unmodified gold (111), ordered monolayer of the carboxylic acid C19H38O2 (R-COOH → RCOO* + ½ H2, R = octadecyl), packing density 5.49 molecules/nm², 2 per supercell
functional: r2SCAN+rVV10 on rev-vdW-DF2 geometries
remark: this kind of calculation missed its lab check; such changes were mostly too negative; without the herringbone reconstruction
work function shift ΔΦ on coating: -0.86 eV

amorphous Al$_2$O$_3$ surface bearing 7.2 OH groups per nm², reaction O-H* + HfCl4 → O-HfCl3* + HCl at a full inhibitor layer of bis(dimethylamino)dimethylsilane (bound by SiMe2(NMe2)2 + H* → SiC4H12N* + C2H7N; 1.8 per nm²), 1.11 nm² periodic slab, gas held at 10 Pa
functional: transition-state theory on rev-vdW-DF2//r2SCAN+rVV10
remark: not checked against measurements; a lower path may exist; from a constrained structure, not a true saddle; one patch of a glass that a learned potential made; the slab has a lower form; the top may be a constrained point on the way into the layer; with estimated vibrations
activation energy of the reaction from the adsorbed state, from the local Arrhenius slope at 250 °C: 0.89 eV
log10(k/s⁻¹) from the adsorbed state at 250 °C: 5.7
log10 of the reactive sticking coefficient at 250 °C: -4.2

aminated monoclinic HfO2(001), with 3.8 bridging NH2 and 3.8 bridging OH per nm², reaction N-H* + HfCl4 → N-HfCl3* + HCl (first ligand exchange), 1.06 nm² supercell
functional: rev-vdW-DF2//r2SCAN+rVV10
remark: not checked against measurements
E$_{ads}$ of the unreacted molecule (negative = bound): -1.95 eV
energy change from the separated reactants to the separated products, at the energetically preferred site found: -0.65 eV

a-InGaZnO$_4$, Zn atom (bonded to 4 O; 3.81 Å from the defect) at interstitial H (charge -1; as a hydroxyl; nearest metals Zn at 2.2 Å, Zn at 2.3 Å, Ga at 2.4 Å, In at 2.7 Å and In at 3.0 Å)
functional: r²SCAN
remark: not checked against measurements; a learned potential made the glass; it may ionize in a larger cell; metals trap two of the electrons, and in HSE06 such forms are almost never as stable as charge +1; includes a lasting rearrangement of the glass; without the cell's charged background, about 0.2 eV higher per unit of positive charge; with the core hole its sign may differ
initial-state ΔBE(Zn 1s) vs. the Zn mean in the defect-free film: 0.70 eV
initial-state Zn 1s core-level shift (CLS) from the same atom's binding energy in the pristine structure: 0.24 eV

β-Si3N4 [P63/m], Pt on Si's site
functional: G₀W₀@r2SCAN + r2SCAN relaxation energies
remark: spin-orbit coupling matters here, and is left out; less sure for a partly filled d or f shell; a charge may not be stable; the host's gap may be too narrow; not converged with the cell's size; not checked against measurements
(1-/2-) defect level above the top of the valence band: 3.62 eV

one Ta atom on free-standing monolayer 1H-NbS2 with two S vacancies, one in each face and as close as they can be
functional: r2SCAN+rVV10 on rev-vdW-DF2 geometries
remark: not checked against measurements; a trap on the path costs more to leave; noisy, as this method makes the sheet falsely magnetic
through-plane migration barrier across the sheet from the landing site: 1.47 eV

a (001) superlattice of rutile TiO2 and ZrO2, 1 and 3 cation planes in turn, stress-free, space group Cmmm
functional: DD-PBE0 on r2SCAN+rVV10 geometries
remark: not checked against measurements
theoretical band gap E$_g$: 4.3 eV

Cl–Cs pair (neutral atoms, isolated), lowest-energy spin-unrestricted solution found
functional: scalar-relativistic PBE0
remark: unlike r2SCAN's
number of excess majority-spin electrons at a distance of 1.3 Å: 0.00

*SiHF$_3$ → *SiHF$_2$ + *F over Ir(111)
functional: RPBE//rev-vdW-DF2
remark: it probably has a faster way to split
E$_{TS}$ − E(gas-phase reactant): 1.52 eV

atomic Cl adsorbed on H-covered Ru(0001) (1 ML H in fcc sites), coverage of 0.99 × 10¹⁴ cm⁻²
functional: rev-vdW-DF2
remark: not checked against measurements
ΔE$_{ads}$ (negative means binding): -2.40 eV
E$_{ad}$ referenced to 0.5 Cl$_2$: -0.99 eV

bond-breaking step that turns adsorbed AlH(CH$_2$CHCH$_2$) into adsorbed Al(CH$_2$CHCH$_2$) plus hydrogen adatom on Al/Rh-terminated RhAl(110)
functional: harmonic transition-state theory on r2SCAN+rVV10//rev-vdW-DF2
remark: the same calculation in rev-vdW-DF2 missed its lab check on barriers
lg(k$_{fwd}$/s⁻¹) at 200 °C: 12.9
lg(k$_{fwd}$/s⁻¹) at 300 °C: 12.9
lg(k$_{fwd}$/s⁻¹) at 400 °C: 12.9
log10 of the reverse rate constant in s⁻¹ at 300 °C, per site at unit coverages: 12.4

surface step SiH$_2$(ads) → SiH(ads) + H(ads) on CsCl-structured RuSi(110) with mixed Ru/Si termination
functional: optB88-vdW//rev-vdW-DF2
remark: not checked against measurements
Δ$_r$E for separately adsorbed species: 0.20 eV

Y_Ta substitutional defect in amorphous Ru$_{50}$Ta$_{50}$, site average
functional: RPBE on r2SCAN geometries
remark: not checked against measurements; a learned potential made the glass; only 2 sites gave a value
site-substitution energy against elemental bulk Y and Ta: 0.77 eV

amorphous SiO$_2$ bearing 4.1 OH groups per square nanometer, C atom (in a molecule with no bond to the surface; bonded to 2 H and 2 C) of intact adsorbed (2,4-dimethylpentadienyl)(ethylcyclopentadienyl)ruthenium, coverage 0.69 × 10¹⁴ cm⁻²
functional: r2SCAN ΔSCF on r2SCAN+rVV10 geometries
remark: its lab check passed, but had no case like this; one small patch, and a learned potential made the glass; the surface is metastable, as it has a lower form
E$_B$(C 1s) (adsorbate-free surface E$_{vac}$ = 0, calibrated to one experimental line): 290.17 eV

initially bare Si(100), with buckled dimers (p(2×2)), then modified (added H: 10.2 per nm²), recoil ejection of SiH2 from the surface, kick along the outward normal to the group SiH2 as a whole, which has 2 Si-Si bonds to the surface and whose Si lies 1.27 Å below the highest atom, 1.18 nm² cell at 0 K, one trajectory after a recoil of 6.548 eV
functional: r2SCAN molecular dynamics
potential energy gain after 8.41 fs: 0.92 eV
potential energy gain after 18.07 fs: 2.57 eV
potential energy gain after 29.02 fs: 3.97 eV
potential energy gain after 45.3 fs: 5.22 eV
potential energy gain after 73.9 fs: 5.78 eV
potential energy gain after 124.5 fs: 5.75 eV

SiMe3(NMe2) adsorbed on bare bixbyite In2O3(111), intact molecule, surface coverage 0.56 nm^-2
functional: rev-vdW-DF2//r2SCAN+rVV10
remark: not checked against measurements
ΔE$_{ads}$ (negative means binding): -1.11 eV

gaseous GaMe(NMe2)2, name: bis(dimethylamido)(methyl)gallium
functional: ωB97M-V without VV10//ωB97X-D3(BJ)
remark: not checked against measurements
α$_{iso}$ (static, electronic): 16.7 Å³

TS geometry for migration of atomic boron into the NiSi(111) surface terminated by both Ni and Si, axes b < a < c, 1.3 B atoms/nm², between its most stable site up to 2.15 Å deep and that 2.15 to 4.3 Å deep
functional: rev-vdW-DF2
remark: the saddle leads to a state with a displaced host atom
B height above the topmost atoms of the clean surface: -2.42 Å
nearest-neighbor B–Si distance: 1.99 Å
nearest-neighbor B–Ni distance: 2.01 Å
q$_{Bader}$(B): -0.96 e

reaction CHCHC(CHC)CHC* + O* → CCHC(CHC)CHC* + OH* on the Co(0001) surface
functional: rev-vdW-DF2
d$_{TS}$(C-H), breaking bond: 1.42 Å
H-O bond length in the transition state (forming bond): 1.26 Å
ν$_{imag}$ of the transition state (magnitude, slab frozen): 1551 1/cm
net adsorbate charge at the transition state from Bader analysis: -2.29 e
ZPE correction to E$_a$,fwd: -0.14 eV

reaction Zn(C2H5)(hfac)* → Zn(hfac)* + C2H5* on Cu(111), hfac: hexafluoroacetylacetonate
functional: rev-vdW-DF2
remark: this method puts whole depositions too far uphill
Δ$_r$E for separately adsorbed species: 0.05 eV

nitrogen substituting for oxygen in amorphous indium gallium zinc oxide (In:Ga:Zn = 1:2:1), O site with nearest neighbors before doping at 1.93, 1.94, 2.01 Å (Zn) and 2.02 Å (Ga), E$_C$ − E$_F$ = 0, energies referred to ½N$_2$ and ½O$_2$
functional: HISS
remark: a learned potential made the glass; not checked against measurements, and a related check on crystals missed; a single hole may be bound too weakly; one site in one model
E$_f$ (q = 0): 5.05 eV

amorphous In-Ga-Zn oxide (In:Ga:Zn = 3:1:1), O atom (bonded to 4 In; 2.84 Å from the defect) at interstitial H (charge +1; as a hydroxyl; nearest metals In at 2.6 Å, In at 2.6 Å, In at 2.8 Å, In at 2.9 Å and In at 3.1 Å)
functional: HSE06 on r2SCAN geometries
remark: such values missed their lab check; a learned potential made the glass
electric quadrupole coupling constant C_Q of the O-17 nucleus: 1.90 MHz

gas-phase dissociative ionization e⁻ + GeH3(iBu) → GeH3 + iBu⁺ (rearranged) + 2 e⁻
functional: ωB97M-V//ωB97X-D3(BJ)
remark: not checked against measurements
0 K thermochemical limit for the reaction: 9.54 eV

C–Sn pair (neutral atoms, isolated), lowest electronic state identified
functional: scalar-relativistic r2SCAN
highest occupied molecular orbital energy at a separation of 0.15 Å: -7.92 eV
highest occupied molecular orbital energy at a separation of 0.2 Å: -7.79 eV
highest occupied molecular orbital energy at a separation of 0.25 Å: -7.84 eV
highest occupied molecular orbital energy at a separation of 0.3 Å: -7.33 eV
highest occupied molecular orbital energy at a separation of 0.35 Å: -7.12 eV
highest occupied molecular orbital energy at a separation of 0.4 Å: -7.29 eV

electron-attachment-induced OH loss from gas-phase HfCl$_2$(OH)$_2$ giving HfCl$_2$(OH)⁻
functional: CCSD(T)//ωB97X-D3(BJ)
remark: not checked against measurements
0 K thermochemical limit for the reaction: 4.59 eV

InP [F$\bar{4}$3m], C substituting for P at an intrinsic stacking fault (ISF) on (111), defect charge of -1
functional: PBEsol on rescaled r2SCAN geometries (VASP)
remark: not checked against measurements; uncertain by about 0.005 eV from the potential step across the fault
dopant segregation energy at the site closest to the fault plane, taken from the side of the polar fault with the lower dopant energy, negative values meaning segregation is favored: 0.035 eV
minimum segregation energy over sites near the planar fault, for the side of the polar fault on which the defect has the lower energy, negative if bound to the fault: 0.011 eV

β-Ga$_2$O$_3$, $\mathrm{Si_{Ga}}$, Ga_tet site, +1 charge state, n$_{def}$ = 1×10²⁰ cm⁻³, scattering by free carriers not included, isotropic average
functional: HSE06 (partly with r2SCAN force constants) + T-matrix and Boltzmann transport
remark: the same calculation in r2SCAN missed its lab check on dopants that give free carriers; the defect's scattering is probably a little low
lattice thermal conductivity κ$_L$ at 300 K including only the force-constant perturbation of the defect: 14.7 W m⁻¹ K⁻¹

Ni2Al3 [P-3m1], Mg on Al's site, the 2d Al site
functional: r²SCAN
remark: not checked against measurements
relative formation energy of Mg (most stable site = 0) under extreme Ni-rich conditions, at which a native defect forms at no energy cost: 0.00 eV
relative formation energy of Mg (most stable site = 0) under extreme Al-rich conditions, at which a native defect forms at no energy cost: 0.41 eV
E$_f$ − E$_f$,min for Mg sites at mid-range chemical potentials: 0.08 eV

Mo(100) slab, initially bare, with S surface coverage of 1.3 atoms per square nanometre, reaction H2S(g) → S(surface) + H2(g), 0.79 nm² supercell
functional: rev-vdW-DF2//r2SCAN+rVV10
remark: r2SCAN+rVV10 missed its lab check; a rebuilt layer, which a real surface needn't reach; r2SCAN+rVV10's magnetism here may be an artefact
mean reaction energy between zero coverage and this coverage: -3.43 eV

H$_3$PO$_4$ + Si(OH)$_2$(NHSiH$_3$)$_2$ → SiH$_3$(NH$_2$) + Si(OH)$_2$(NHSiH$_3$)(OP(O)(OH)$_2$) in aqueous solution, undissociated solutes at 1 mol L⁻¹ in pure water, no explicit solvent molecules
functional: r2SCAN-D4/SMD//B3LYP-D4
remark: checked against only a few measurements
free-energy change ΔG from reactants to products at 25 °C: -33.1 kJ mol⁻¹

V [Im$\bar{3}$m], O–vacancy complex, vacancies in thermal equilibrium, O$_2$ partial pressure of 1 bar, neglecting compound formation
functional: PBEsol on rescaled r2SCAN geometries
remark: not checked against measurements; run without spin, though r2SCAN would give the crystal moments; beyond the dilute limit, so only a formal value
common logarithm of the equilibrium O-to-host atom ratio in solid solution at 100 °C: 29.0
common logarithm of the equilibrium O-to-host atom ratio in solid solution at 400 °C: 14.3
common logarithm of the equilibrium O-to-host atom ratio in solid solution at 800 °C: 7.5

an isolated pair of neutral Pd and Ag atoms, lowest electronic state found, spin-unrestricted
functional: scalar-relativistic r2SCAN
spin-squared expectation value ⟨S²⟩ at 2.4 Å: 0.75